{"formula": "the reaction SiHF3* → SiF3* + H* on Rh(111)", "xc": "rev-vdW-DF2", "remark": "this method missed its lab check; it probably has a faster way to split; no saddle was found on the path", "energy barrier of the proposed pathway from the adsorbed reactant [eV]": 0.03, "maximum energy along the proposed reaction path, relative to the gas-phase reactant [eV]": -0.19}
{"formula": "the reaction SiH4* → SiH3* + H* on Mo(111)", "xc": "r²SCAN+rVV10//rev-vdW-DF2", "remark": "the same calculation in rev-vdW-DF2 missed its lab check; it probably has a faster way to split; no saddle was found on the path", "energy barrier of the proposed pathway from the adsorbed reactant [eV]": 0.00, "maximum energy along the proposed reaction path, relative to the gas-phase reactant [eV]": -1.58}
{"formula": "the reaction CCHCCHC* → CCHC* + CHC* on Ru(0001) precovered with 9.8 O per nm²", "case": "1.02 nm² cell", "xc": "optB88-vdW//rev-vdW-DF2", "remark": "the same calculation in rev-vdW-DF2 missed its lab check on clean surfaces' barriers; the layer rearranges into a higher form than its reference, and a lower one may exist; no saddle was found on the path", "energy barrier of the proposed pathway from the adsorbed reactant [eV]": 1.77, "maximum of the proposed path's energy profile (separately adsorbed products set to zero) [eV]": 1.10, "change in energy of the proposed path's highest point on going from the clean to the covered surface, both measured from the gas [eV]": 2.56}
{"formula": "dissociation of adsorbed AlHF into adsorbed AlF and an adsorbed H atom on Al-terminated γ-TiAl(110)", "xc": "optB88-vdW//rev-vdW-DF2", "remark": "the same calculation in rev-vdW-DF2 missed its lab check; no saddle was found on the path", "energy barrier of the proposed pathway from the adsorbed reactant [eV]": 0.24}